Simulation summary

HfZrGe2O8 (I-4) (-4.5% biaxial strain in the (001) plane, other dimensions held) was studied in PBE, where its mean distance to the nearest neighbour equals 1.803 Å, its shortest distance from Zr to its first shell of neighbours equals 2.078 Å and its longest distance from Zr to its first shell of neighbours equals 2.238 Å. Within PBE+D3(BJ), W$_{3}$VS$_{7}$Se (P3m1, No. 156) (under biaxial strain of +2.4% in the (0001) plane, other dimensions fixed) is found to have a density of states within about 0.4 eV of the Fermi level of 0.170 states/eV per atom, a spin polarisation near the Fermi level of -27.62 %, a largest spin moment on one atom of 0.722 μB, an energy relative to the unstrained cell of 16.46 meV/atom and a mean in-plane stress, positive in tension of 6.159 GPa. C$_{3}$Si (P$\bar{4}$m2, No. 115) was studied in rSCAN, where its computed band gap equals 1.69 eV. A two-dimensional (2D) nanosheet of Ta$_{3}$TiSe$_{8}$ was studied in LDA, where its computed band gap equals 0.00 eV. LaCo5P3 (Cmcm) was studied in PBE, where its volume equals 13.2 Å³/atom. Within r2SCAN, Sc5GaN6 (C2/m) (on the lattice of Sc5InN6) is found to have a mean distance to the nearest neighbour of 2.249 Å and a mean distance from the Ga site to its 6 nearest neighbours of 2.246 Å. Zr$_{5}$HfN$_{6}$ (Pmmm, No. 47) was studied in PET-OMat-S (machine-learned potential), where its shear modulus (Hill average) equals 129.3 GPa, its Young's modulus (Hill average) equals 328.7 GPa, its Poisson's ratio (Hill average) equals 0.271, its longitudinal speed of sound in a polycrystal equals 7.065 km/s, its transverse speed of sound in a polycrystal equals 3.959 km/s and its elastic Debye temperature equals 572.1 K. YIn$_{3}$N$_{4}$ (Cmmm, No. 65) was studied in PBE, where its volume equals 13.4 Å³/atom. hexagonal MoP (-2.4% (0001) biaxial strain) was studied in LDA, where its lowest optical phonon at the zone centre (negative if imaginary) equals 429.5 cm⁻¹. CdSnGa$_{4}$O$_{8}$ (F$\bar{4}$3m, No. 216) was studied in GFN1-xTB (tight binding) (remark: without LO-TO splitting), where its highest zone-center phonon frequency equals 678 cm-1. Zn$_{5}$S$_{2}$SeTe$_{2}$ (R3m, No. 160) was studied in Stillinger-Weber (force field), where its elastic constant C44 equals 27.36 GPa, its Poisson's ratio (Hill average) equals 0.335, its longitudinal speed of sound in a polycrystal equals 5.328 km/s, its transverse speed of sound in a polycrystal equals 2.656 km/s and its elastic Debye temperature equals 307.9 K. PbSrTi2O6 (P4mm) (+1.5% uniaxial strain along [110]) was studied in PBE, where its volume equals 12.6 Å³/atom.